Computed values

Calculations on orthorhombic Rb2MnS2 (Ibam) with DFT-r2SCAN yield a calculated energy gap of 2.64 eV.
With r²SCAN+rVV10, we obtain for tetragonal Na2HgGeSe4 (I-4) a magnetic moment per atom of 0.00 μ_B/atom.
With DFT-HSE06, we obtain for tetragonal BaSrScSbO6 (I-4) a magnetic moment per atom of 0.00 μ_B/atom.
With r²SCAN+rVV10, we obtain for monoclinic BaSrFe2O5 (C2) an average volume per atom of 15.0 Å3/atom.